r²SCAN run on LuCe (space group R-3m) (remark: the magnetic order is undecided) finished: highest magnetic moment on any atom = 0.83 μB, magnetic polarization J = 0.00 T, abs(P(E_F)) = 0.0 %, energetic preference for ferromagnetism over the lowest-lying alternative ordering = -4 meV per magnetic atom